manganese iron gallium silicide (Mn6FeGaSi2) (I4/m) by DFT-r2SCAN => volume 12 Å³/atom
La2NiO3F2 (Cccm) by DFT-r2SCAN => magnetic moment per atom 0.0 μB/atom
Th-In compound ThIn (I4_1/amd) by DFT-PBEsol => ρ_calc 10.43 g/cc, D(EF) 1.20 per eV per atom
Ni-Co-Ga compound Ni2CoGa (I4/mmm) by DFT-r2SCAN => E_form -0.2 eV atom⁻¹
BaMo6Se6S2 (R-3) by DFT-PBE => volume 22 Å³/atom
thallium niobium fluoride (TlNbF6) (R-3m) by DFT-r2SCAN => volume 17 Å³/atom
BiIr2SbS2 (P2_1) by DFT-HSE06 => calculated smallest direct band-gap energy Eg,dir 1.97 eV
NaCo2MnO6 (Cm) by r²SCAN+U => E_form -1.5 eV atom⁻¹